{"formula": "bare W(110)", "case": "surface W atom (bonded to 10 W, and to O of the adsorbate; level with the adsorbate-free surface's top heavy atom; one of 2 alike) beside the adsorbed product of the step H2O → OH* + H* (H2O dissociates at a bond to H), coverage 0.88 per nm²", "xc": "PBEsol ΔSCF on r²SCAN+rVV10 geometries", "remark": "its lab check passed, but had no case like this; the product may have lower forms", "binding energy of the W 4f7/2 photoemission line (zero at the Fermi level, calibrated using one measured line) [eV]": 31.29, "W 4f7/2 binding energy shift relative to the substrate peak [eV]": -0.10}
{"formula": "(111)-oriented TiN with one NH on every N site of the next growth layer", "case": "W atom (in F5W; bonded to 5 F, and to N of the surface) of the adsorbed product of the step N-H* + WF6 → N-WF5* + HF, 1.08 nm⁻² coverage", "xc": "PBEsol ΔSCF on r²SCAN+rVV10 geometries", "remark": "its lab check passed, but had no case like this; an idealized termination; its calibration, in a metal, may not carry over; the product may have lower forms; less sure for a transition metal in a compound", "binding energy of the W 4f7/2 photoemission line (zero at the Fermi level, calibrated using one measured line) [eV]": 34.21}
{"formula": "bare Cu(111) surface", "case": "W atom (in Cl3W; bonded to 3 Cl, and to 4 Cu of the surface) of the adsorbed product of the step WCl4* → WCl3* + Cl* (earlier: WCl5 dissociates at its bond to Cl), 1.14 nm⁻² coverage", "xc": "r²SCAN ΔSCF on r²SCAN+rVV10 geometries", "remark": "its lab check passed, but had no case like this; its calibration, in a metal, may not carry over; the product may have lower forms; about the mean of a spin-split line; less sure for a transition metal in a compound", "binding energy of the W 4f7/2 photoemission line (zero at the Fermi level, calibrated using one measured line) [eV]": 32.08}
{"formula": "W(110)–amorphous Al₂O₃–W(110) junction with O added at an areal density of 6.2 nm⁻²", "case": "W atom (bonded to 1 O at 2.24 Å and 10 W at 2.65 to 3.28 Å; bonded to the added W; in the electrode's outer plane) at W on Al's site (2.4 Å into the amorphous Al2O3 from the electrode's outer plane) in a stack", "xc": "LAK ΔSCF on r²SCAN geometries", "remark": "atoms' shifts narrowly missed their lab check; one small model of the interface; the stack has a lower, rebuilt form; includes a wider rearrangement of the stack", "W 4f7/2 CEBE (zero at E_F, scale calibrated to one measured line) [eV]": 31.23, "W 4f XPS peak shift on the binding-energy scale, measured from the mean position inside the defect-free electrode [eV]": 0.03}